Computed values

SiHI2 on the Si-terminated PtSi(011) surface (axes b < a < c) with a precoverage of 6.3 I per nm², 1.58 nm² cell; r2SCAN+rVV10//rev-vdW-DF2 (remark: the same calculation in rev-vdW-DF2 missed its lab check on clean surfaces); reaction energy to form it from the gases HI, SiH4 and H2: -1.20 eV; E_ads − E_ads(clean surface), positive if weaker: 1.66 eV
missing oxygen atom in amorphous In-Sn oxide with an In-to-Sn atomic ratio of 9:1, mean over 7 sites with 3 In around the O site, Fermi level at the conduction band minimum, against ½O2; HSE06 hybrid DFT (remark: a learned potential made the glass; not checked against measurements); E^f (q = +2): 1.16 eV
Al(C2H5)(acac) adsorbed on Al/Cu-terminated η2-CuAl(001) (axes b < c < a), acac: acetylacetonate; RPBE//rev-vdW-DF2 (remark: the same calculation in rev-vdW-DF2 missed its lab check); formation energy referenced to solid Al and gas-phase CH4, H2O and H2: 5.52 eV
Ru adatom on O-precovered Ru(10-15) (13.3 O/nm²), 1.35 nm² cell; r2SCAN+rVV10//rev-vdW-DF2 (remark: the same calculation in rev-vdW-DF2 missed its lab check on clean surfaces; the layer rearranges into a higher form than its reference, and a lower one may exist; the search may have missed a lower arrangement of the layer); formation energy relative to Ru(s): 0.79 eV; E_ads − E_ads(clean surface), positive if weaker: 0.37 eV